Computed values

Na3Sr3AsSb2 (space group P-62m, hexagonal), at p = 1.5 GPa; DSH; computed smallest direct gap: 2.034 eV
CsK3H4 (space group I4/mmm, tetragonal), +1.6% (001) biaxial strain; r²SCAN; volume: 26.2 Å³ per atom
InAl2NP2 (space group Imm2, orthorhombic); HISS+SOC; computed band gap: 2.21 eV
Li2Nb2Se3O (space group P3m1, trigonal); HSE06; formation energy: -1.36 eV per atom
Mg3ZnO4 (space group Cmmm), +1% biaxial strain in the (001) plane; PET-MAD-S 1.6 (machine-learned potential); energy relative to the unstrained cell: 2.102 meV/atom; mean in-plane stress, positive in tension: 3.559 GPa
NbAsP (space group P4/nmm, tetragonal); PET-OMat-S (machine-learned potential); formation energy: -0.54 eV per atom
La2SSeH2 (space group P-3m1, trigonal); HSE06; computed band gap: 2.95 eV
Sr3As2 (space group P-3m1, trigonal), in the Ca3As2 lattice; LDA; computed band gap: 0.54 eV